Within PET-OMat-S+D3(BJ) (machine-learned potential), ZnSr<sub>3</sub>S<sub>4</sub> [P4/mmm] is found to have a B<sub>0</sub> of 54 GPa.
Within r²SCAN+D3(BJ), WTa<sub>2</sub>TiS<sub>8</sub> [P2/m] is found to have a B<sub>0</sub> of 48 GPa.
InGa5BP7 [R3m] was studied in PET-OMAD-S (machine-learned potential), where its B<sub>0</sub> equals 81 GPa.
Within r²SCAN, RbHSe [P2<sub>1</sub>/m] is found to have a B<sub>0</sub> of 12 GPa.
Within HSE06, AlTlCs<sub>2</sub>Cl<sub>6</sub> [Fm-3m] is found to have a B<sub>0</sub> of 20 GPa.
Within PBEsol, AlY<sub>4</sub>SiNO<sub>8</sub> [P2<sub>1</sub>/c] is found to have a B<sub>0</sub> of 142 GPa.
ScMgSi<sub>6</sub> [P4/mmm] was studied in PBEsol, where its B<sub>0</sub> equals 90 GPa.
Within MACE-MPA-0 (machine-learned potential), Y<sub>2</sub>SbTe [Imma] is found to have a B<sub>0</sub> of 58 GPa.
ScPd2Sb [P63/mmc] was studied in PET-OMat-S (machine-learned potential), where its B<sub>0</sub> equals 113 GPa.
CrZr<sub>3</sub>Se<sub>6</sub> [R-3] was studied in PET-OMat-S (machine-learned potential), where its B<sub>0</sub> equals 48 GPa.
Within PBEsol, YCr4Cu3O12 [Im-3] is found to have a B<sub>0</sub> of 241 GPa.
Ta2CuCo3Ni2 [Cmmm] was studied in PBEsol, where its B<sub>0</sub> equals 248 GPa.
Within r²SCAN, ScLaO<sub>3</sub> [Imma] (constrained to the LaYO<sub>3</sub> lattice) is found to have a B<sub>0</sub> of 81 GPa.
Within PBEsol, ordered Sn<sub>0.5</sub>Ge<sub>0.5</sub>Si<sub>2</sub>N<sub>4</sub> [I-4] is found to have a B<sub>0</sub> of 222 GPa.
Within r²SCAN, TlNi<sub>5</sub>P [P4/mmm] is found to have a B<sub>0</sub> of 183 GPa.
Sc4GaN5 [I-4m2] (on the lattice of In4GaN5) was studied in r²SCAN, where its B<sub>0</sub> equals 122 GPa.